First-principles data

## amorphous InGaZnO4 (cooled at 270 K/ps), O atom (bonded to 2 In and 1 Zn; 3.05 Å from the defect) at an O vacancy holding two H (charge +2; as one H on metal and a hydroxyl; the missing O was bonded to 3 Zn; nearest metals Zn at 1.8 Å, Zn at 2.2 Å, Zn at 2.5 Å, Zn at 3.2 Å and In at 3.7 Å)
HSE06 on r2SCAN geometries results
remark: such values missed their lab check; a learned potential made the glass
quadrupole coupling C_Q of ¹⁷O: 4.12 MHz

## isolated slab with 5 metal-atom layers built from bulk P42/nmc HfO2 in the (101) orientation, indexed on a 3.6 × 3.6 × 5.2 Å cell, bare
one-shot HSE06 on r2SCAN+rVV10 orbitals and geometries results
remark: not checked against measurements
energy of the crystal that it was cut from relative to the bulk monoclinic (P21/c) phase: 155.5 meV per cation

## a-In–Ga–Zn–O with cation ratio In:Ga:Zn = 10:1:1, In atom (bonded to 6 O; 3.35 Å from the defect) at interstitial H (charge -1; as H on metal; nearest metals In at 1.8 Å, In at 1.9 Å, Ga at 3.1 Å, Ga at 3.3 Å and In at 3.3 Å)
HSE06 on r2SCAN geometries results
remark: such values missed their lab check, which had only other elements; a learned potential made the glass; usually not the lowest form at this charge; includes a lasting rearrangement of the glass; the sign means little, as η is near 1
quadrupole coupling C_Q of ¹¹⁵In: -149 MHz

## isolated S⁰–Os⁰ atom pair, lowest electronic state found, head-on collision, by centre-of-mass energy
scalar-relativistic Hartree-Fock results
remark: not checked against measurements; lacks spin-orbit coupling, which matters here
distance of closest approach (at 1 eV): 1.768 Å
distance of closest approach (at 3 eV): 1.685 Å
distance of closest approach (at 10 eV): 1.524 Å
distance of closest approach (at 30 eV): 1.311 Å
distance of closest approach (at 100 eV): 1.055 Å

## EI fragmentation of gaseous P(CF3) to P⁺ (P(CF3) + e⁻ → P⁺ + CF3 + 2e⁻)
ωB97M-V//ωB97X-D3(BJ) results
remark: not checked against measurements
thermochemical threshold energy at 0 K: 12.98 eV

## polar Pca2₁ ZrO2 containing Gd on 6.25% of cation sites together with compensating O-site vacancies on 1.56% of O sites, (001) film at -2% biaxial strain, one quasi-random Zr30Gd2O63 cell
DFT (LDA) results
remark: not checked against measurements
lattice constant a: 5.111 Å
lattice constant b: 4.942 Å
lattice constant c: 5.140 Å

## gaseous PO2(OH), name: hydroxodioxophosphorus
ωB97M-V//ωB97X-D3(BJ) results
remark: not checked against measurements
vertical ionization energy: 12.50 eV
adiabatic ionization energy: 11.94 eV
vertical electron affinity: 0.21 eV
adiabatic electron affinity: 1.30 eV
anion vertical detachment energy: 2.63 eV

## sapphire (aluminium oxide), La-on-Al substitution (La_Al)
DFT-HSE06 results
distance from the La atom to its nearest neighbour, O (charge +2): 2.14 Å
displacement of the La atom from the lattice site (charge +2): 0.53 Å
distance from the La atom to its nearest neighbour, O (charge +1): 2.13 Å
displacement of the La atom from the lattice site (charge +1): 0.55 Å
distance from the La atom to its nearest neighbour, O (charge 0): 2.12 Å
displacement of the La atom from the lattice site (charge 0): 0.55 Å

## CH2NH2(ads) → CH2NH(ads) + H(ads) on the Rh(111) surface
harmonic transition-state theory on r2SCAN+rVV10//rev-vdW-DF2 results
remark: the same calculation in rev-vdW-DF2 missed its lab check on barriers; the slab's lower magnetic state isn't used
log10 of the forward rate constant in s⁻¹ (200 °C): 0.9
log10 of the forward rate constant in s⁻¹ (300 °C): 3.0
log10 of the forward rate constant in s⁻¹ (400 °C): 4.5
log10 of the backward rate constant in s⁻¹ (300 °C, per site at unit coverages): 1.8

## amorphous In-Zn oxide (In:Zn = 1:5), Zn atom (neighbours O at 1.94, 1.98 and 2.02 Å; H at 1.68 Å; nearest metal Zn at 2.97 Å; 1.68 Å from the defect) at interstitial H (charge 0; as H on metal; nearest metals Zn at 1.7 Å, Zn at 1.7 Å, In at 2.8 Å, Zn at 3.0 Å and In at 3.0 Å)
HSE06 on r2SCAN geometries results
remark: a learned potential made the glass; the structure isn't a minimum in HSE06; the isotropic part lacks core polarization; this form is never the stable one in HSE06
isotropic ⁶⁷Zn hyperfine coupling: -8.9 MHz
principal ⁶⁷Zn hyperfine value (smallest in size): 2.1 MHz
principal ⁶⁷Zn hyperfine value (middle in size): -13.4 MHz
principal ⁶⁷Zn hyperfine value (largest in size): -15.4 MHz

## aqueous cleavage of the Si-N bond of Si(OH)3-N(SiH3)2 (a cluster model of silicon nitride) by water (helped by NH4⁺), 3 further explicit waters, etchant at 1 mol/L, associative path
ωB97M-V/SMD//B3LYP-D4 results
remark: this method missed its lab check
Gibbs energy of the reactant complex relative to the separated reactants (25 °C): 18.8 kJ/mol
Gibbs energy of the first transition state relative to the separated reactants (Si-O forms and H transfer, 25 °C): 99.1 kJ/mol
Gibbs energy of the intermediate relative to the separated reactants (adduct, 25 °C): 92.6 kJ/mol
Gibbs energy of the product complex relative to the separated reactants (25 °C): 0.2 kJ/mol

## gas-phase dissociative ionization e⁻ + InMe(NMe3) → InMe⁺ + NMe3 + 2 e⁻
CCSD(T)//ωB97X-D3(BJ) results
remark: not checked against measurements
thermochemical threshold energy at 0 K: 7.93 eV